compound  symmetry  system  method  magnetic ions' share of the states at the poorer edge of the gap by DMFT, taken as 0 if there is no gap or a wide band sets it [%]
Ca2NiRh5B2  P4/mbm  double counting: fixed, bands: r2scan, kelvin: 600  r2SCAN+DMFT at 600 K with a fixed double counting  0.00
CoNi2Cu2  P4/nmm, #129  -  PBEsol+DMFT at 600 K with a fixed double counting  0.00